Simulation summary

| compound | space group | case | functional | remark | result |
|---|---|---|---|---|---|
| c-boron nitride | - | carbon–sulfur defect pair (C_B–S_N), charge +1, spin 1/2, about C3v symmetry, nucleus: N with 4 B at 1.53 to 1.58 Å, 4.39 Å from the atom with the most spin, mean of 3 alike | DFT-HSE06 | - | isotropic hyperfine parameter A_iso of ¹⁴N 4.23 MHz; ¹⁴N dipolar HFCC A_dip (A∥ = A_iso + 2A_dip) 0.45 MHz; local spin population from Voronoi analysis 0.010 electrons; spin-up minus spin-down s occupation in the atom's PAW sphere 0.001 electrons; p-orbital spin population in the atom's PAW sphere 0.004 electrons |
| ditantalum nitride | P-31m | one S atom captured by the N monovacancy, the lowest of the inequivalent N sites, S next to 6 Ta, including the vacancy's formation, S taken from H2S with release of H2, removed N referred to the pure element | r²SCAN+rVV10 on rescaled r²SCAN geometries | not checked against measurements | E_sol (no ZPE) 3.63 eV; solution energy including r2SCAN zero-point energy 3.58 eV |
| H_i in amorphous InGaZnO4 with a low mass density of 5.53 g/cm³ | - | mean over sites | HSE06 + transition-state theory with r²SCAN prefactors | a learned potential made the glass; not checked against measurements; only 11 of 32 sites gave a value; in r2SCAN it would probably ionise first at some sites; a larger cell would probably lower r2SCAN's barrier at some sites | order of magnitude (log10) of the per-second rate of the lowest-barrier hop from H on metal to hydroxyl at 100 °C, charge -1 -0.4 |
| a-In-Zn-O (cation ratio In:Zn = 5:1) | - | Zn atom (bonded to 5 O; 2.87 Å from the defect) at an O vacancy with one H 4.1 Å away (charge +1; as H on metal; the missing O was bonded to 4 In; the metals nearest to the vacant site are In at 2.2 Å, In at 2.3 Å, In at 2.5 Å, In at 2.7 Å and Zn at 2.9 Å) | DFT-r2SCAN | not checked against measurements; a learned potential made the glass; without the cell's charged background, about 0.2 eV higher per unit of positive charge; with the core hole its sign may differ | Zn 1s binding energy shift in the initial-state approximation, relative to the Zn mean in the pristine film 0.24 eV; ΔE_B(Zn 1s, initial state) with respect to the same site in the defect-free cell 0.04 eV |
| Rh(C2H4)(acac)(a) → Rh(C2H4)(a) + acac(a) on rhodium(100) | - | acac: acetylacetonate | r²SCAN+rVV10//rev-vdW-DF2 | this method puts whole depositions too far uphill | reaction energy relative to isolated adsorbed species, without coadsorbate interactions 0.22 eV |
| tetragonal (P42/nmc) phase of HfO2 doped with La on 6.25% of cation sites, with 1.56% of the O sites vacant for charge compensation | - | clamped to the polar phase's (111) plane at -1% biaxial strain, in its own lowest orientation, one quasi-random Hf30La2O63 cell | r²SCAN+rVV10 | this method missed its lab check; the tetragonal cell is distorted, and is tetragonal only on average | energy relative to the polar orthorhombic Pca2_1 film 27.4 meV per formula unit |
| tetragonal PbTiO3 | P4mm | Rh on Pb's site, with the pure elements as reservoirs | r²SCAN with HSE06 band edges | not checked against measurements | defect formation energy E^f for a mid-gap Fermi level 2.60 eV; equilibrium charge state for a mid-gap Fermi level -1 e |
| Pca2_1-phase Hf0.5Zr0.5O2(001) slab between two ZrN(001) contacts held at the same potential | - | 8 cation planes thick, ordered alloy, rock-salt ZrN strained to fit the film, abrupt single-domain model, polarization counted from cubic fluorite, polarized from bottom to top, with one O moved from the film's outermost layer into the electrode at the bottom interface, one per 53 Å², neutral cell, planes counted from the interface that the polarization points away from | r²SCAN+rVV10 | not checked against measurements; the defect may be spread over several sites | average Bader charge of the cations in cation plane 1 2.55 e; average Bader charge of the cations in cation plane 2 2.64 e; average Bader charge of the cations in cation plane 3 2.67 e; average Bader charge of the cations in cation plane 4 2.67 e; average Bader charge of the cations in cation plane 5 2.67 e; average Bader charge of the cations in cation plane 6 2.67 e |
| hydroxylated hexagonal La2O3(0001) at a coverage of 10.0 OH per nm² | - | reaction O-AlEt2* + H2O → O-AlEt(OH)* + C2H6 (co-reactant's ligand exchange; following O-H* + AlEt3 → O-AlEt2* + C2H6; the grafted Al is bonded to one O and one OH of the surface), 1.20 nm² cell | rev-vdW-DF2//r²SCAN+rVV10 | r2SCAN+rVV10 missed its lab check on barriers; a higher saddle may lie on the way; the barrier may be largely the molecule's release from another site; the saddle covers only a later part of the step; the saddle covers only part of the step | reverse activation barrier measured from the adsorbed final state 2.06 eV |
| B1 magnesium oxide | - | scandium–vacancy defect pair (Sc_Mg–v_Mg), charge +2, spin 3/2, about C2v symmetry, nucleus: O with 6 Mg at 2.08 to 2.14 Å, 2.93 Å from the atom with the most spin, mean of 4 alike | PBEsol on HSE06 geometries | - | ¹⁷O hyperfine coupling (A_xx + A_yy + A_zz)/3 -0.43 MHz; ¹⁷O anisotropic hfi parameter (A∥ − a)/2 -2.22 MHz; ¹⁷O quadrupolar coupling constant C_Q -0.71 MHz; local spin population from Voronoi analysis 0.045 electrons |
| a-In-Ga-O (cation ratio In:Ga = 1:1) | - | In atom (bonded to 6 O at 2.07 to 2.53 Å), defect-free, quenched sample 7 | HSE06 on r²SCAN geometries | such values missed their lab check, which had only other elements; a learned potential made the glass | nuclear quadrupole interaction constant C_Q(¹¹⁵In) 298 MHz |
| Ni on W's site beside a vacancy of S in free-standing monolayer 2H-WS2 | - | - | r²SCAN+rVV10+SOC | such values missed their lab check | ε(+/0) − E_v 0.00 eV; E_c − ε(+/0) 1.71 eV; vacuum-referenced (+1/0) charge transition level -5.72 eV; ε(0/−) − E_v 1.22 eV; E_c − ε(0/−) 0.49 eV; vacuum-referenced (0/-1) charge transition level -4.50 eV |
| reactant complex (RC) of the protolysis CoCl2(g) + H2O2(g) → Co(OOH)Cl(g) + HCl(g) | - | quartet | r²SCAN-D4//ωB97X-D3(BJ) | not checked against measurements | enthalpy relative to the separated reactants at 298 K -72.9 kJ/mol |
| reaction SiH3CH3* → CH3* + SiH3* on Co/Si-terminated CoSi(100) precovered with 1.9 (EtCp) per nm² | - | 1.56 nm² cell | RPBE//rev-vdW-DF2 | not checked against measurements; it may split as it lands | reaction energy relative to isolated adsorbed species, without coadsorbate interactions -0.04 eV |
| exchange reaction Sc(C2H5)2Br(g) + Zn(C2H5)2(g) → Sc(C2H5)3(g) + Zn(C2H5)Br(g) | - | - | PW6B95-D3(BJ)//ωB97X-D3(BJ) | not checked against measurements | 298 K reaction enthalpy 65.6 kJ/mol |
| wurtzite-phase AlN(0001) film with top and bottom RuAl(110) electrodes shorted together | - | 8 cation planes thick, CsCl-type RuAl strained to fit the film, abrupt single-domain model, polarized from bottom to top, with one N moved from the film's outermost layer into the electrode at the bottom interface, one per 83 Å², neutral cell | LDA on r²SCAN+rVV10 geometries | not checked against measurements; the electrode is strained by up to 6.2% | total-energy change for uptake of that nitrogen atom by the electrode 1.90 eV |